DFT results

WC gives CsNaHgS2 (#119) a ΘD (elastic) of 173.5 K.

MACE-MPA-0 (machine-learned potential) gives CsKAuP (#40) (remark: doubtful: it relaxed to a cell whose proportions differ from the given one's by over 8%; without LO-TO splitting) a highest phonon wavenumber at q = 0 (without LO–TO splitting) of 289 cm⁻¹.

SevenNet-0 (machine-learned potential) gives Ir6Pb5Ge (#155) a K0 of 116 GPa.

r²SCAN gives Li2Ca2Br3Cl3 (P1) a density ρ of 2.810 g/cm3, an average nearest-neighbor distance ⟨dNN⟩ of 2.553 Å, a unit-cell edge length a of 6.821 Å, a cell parameter along the b axis of 6.907 Å, a cell length c of 7.389 Å and an average distance from Cl to its 4 nearest neighbors of 2.751 Å.

DD-PBE0 gives aluminum niobate (#65) (under uniaxial strain of -3% in the [100] direction) a calculated min. direct gap of 3.445 eV.

TM gives CuIn3N2S2 (#115) a V/N of 18.1 Å^3/atom.

HSE06 gives Cu2Al2SeS3 (#5) a lowest zone-center optical phonon frequency (negative if imaginary) of 73.22 cm⁻¹.

MS-B86bl gives ZnSc2In (Pmmm) an electronic density of states near the Fermi level (within about 0.2 eV) of 0.697 states/eV per atom and a Fermi velocity averaged over the Fermi surface of 3.139 10⁵ m/s.